- Bi₂FeZr₆ (P31m), neutral zirconium antisite on the bismuth site (ZrBi), 27-atom cell, from the pure elements: PBEsol defect formation energy 1.96 eV
- clinopyroxene FeNaGe₂O₆, neutral oxygen monovacancy (VO) (2-fold site), 40-atom cell, from the pure elements: PBEsol (remark: not the ground state) defect formation energy 3.18 eV